DFT (r2SCAN) predicts that InP (space group F-43m) doped with 6.1×10²⁰ cm⁻³ C occupying 3.12% of the P sublattice (uncharged dopants in a regular array, lattice held at its r2SCAN+rVV10 size and shape before doping, -43m symmetry at the dopant) (remark: not checked against measurements) has a mean radius R<sub>1</sub> of the first coordination shell of C of 2.224 Å, a C offset from the regular lattice position of 0.00 Å and a mean nearest-neighbour distance at the substitution site in the pristine host of 2.549 Å.

DFT (r2SCAN) predicts that Ge (Fd-3m) with C on 1.85% of the Ge sites (8.1×10²⁰ cm⁻³) (periodic array of neutral dopants, at the undoped r2SCAN lattice, site symmetry -43m) (remark: not checked against measurements) has a mean radius R<sub>1</sub> of the first coordination shell of C of 2.143 Å, a C offset from the regular lattice position of 0.00 Å and a mean nearest-neighbour distance at the substitution site in the pristine host of 2.458 Å.

DFT (r2SCAN) gives InP (F-43m) with C on 6.25% of the P sites (1.2×10²¹ cm⁻³) (periodic array of neutral dopants, at the undoped r2SCAN+rVV10 lattice, site symmetry -43m) (remark: not checked against measurements) a mean radius R<sub>1</sub> of the first coordination shell of C of 2.229 Å, a C offset from the regular lattice position of 0.00 Å and a mean nearest-neighbour distance at the substitution site in the pristine host of 2.549 Å.

DFT (r2SCAN) gives C-doped Si (Fd-3m, 3.12 at.% substitutional C, 1.5×10²¹ cm⁻³) (neutral dopant in a -43m configuration, repeated periodically, cell clamped at the dopant-free r2SCAN lattice) (remark: not checked against measurements) a mean radius R<sub>1</sub> of the first coordination shell of C of 2.027 Å, a C offset from the regular lattice position of 0.00 Å and a mean nearest-neighbour distance at the substitution site in the pristine host of 2.357 Å.